Calculated properties

Task: estimate the PET-OMat-S (machine-learned potential) result for NbMo [No. 221].
Answer: G_VRH 55.77 GPa, E_VRH 153.8 GPa, C11 335.4 GPa, C12 148.9 GPa, C44 39.01 GPa and VRH Poisson's ratio 0.379

Task: estimate the PET-OMat-S (machine-learned potential) result for Cs4SnGeCl12 [No. 166].
Answer: G_VRH 4.60 GPa, E_VRH 11.77 GPa, C11 15.47 GPa, C12 5.87 GPa, C13 5.30 GPa and C33 16.23 GPa